Formula & System & Theory & Remark & Exit angle of the transmitted H (from the normal) [degrees] & Scattering angle of the transmitted H (from its incident direction) [degrees] \\
\hline
MoS2 in the monolayer limit & one impact of a neutral 5 eV H atom, incident along the normal, on a line that passes 1.44 Å from S at the top and 1.89 Å from S at the top, slab at 0 K & r²SCAN molecular dynamics & not checked against measurements; one trajectory, not a mean & 26 & 26 \\